According to r2SCAN, ordered Zr₀.₇₅Ti₀.₂₅Mn₂ [P3m1] has a formation enthalpy of -0.15 eV per atom. At the r2SCAN level, Hf₃LaN₅ [Cmcm] shows a formation enthalpy of -1.89 eV per atom. According to r2SCAN, GeMgS₄Zn [I4̄] has a formation enthalpy of -0.89 eV per atom. At the r2SCAN level, WRh5 [Cmmm] shows a formation enthalpy of -0.20 eV per atom. At the r2SCAN+rVV10 level, Ba3Zr2O7 [I4/mmm] shows a formation enthalpy of -3.55 eV per atom. At the r2SCAN+rVV10 level, La3In5 [Cmcm] shows a formation enthalpy of -0.69 eV per atom. At the r2SCAN level, Bi₄Cu₃O₃₂RbW₈ [P1̄] shows a formation enthalpy of -1.92 eV per atom. According to r2SCAN, FeSn₄ [P4/mmm] has a formation enthalpy of 0.14 eV per atom.